First-principles data

Within DFT-PBEsol, the (11-20) surface of MoRuGe in P-6m2 (10.5 Å film) is found to have an average DOS within approximately ±0.2 eV of the Fermi level of 0.757 states/eV per atom. Within DFT-PBEsol, triclinic Ge2SSe7SiSn in #1 is found to have a CBM effective mass of 0.60 mₑ. Within HISS, the neutral O interstitial in monoclinic La3Ru2Zn9 in #12 (28-atom cell) is found to have an average DOS within approximately ±0.4 eV of the Fermi level of 0.441 states/eV per atom. Within DFT-PBEsol, C substituting for Si in HfWSi in Pnma (1 in 8) is found to have an energy of substitution of 2.2 eV.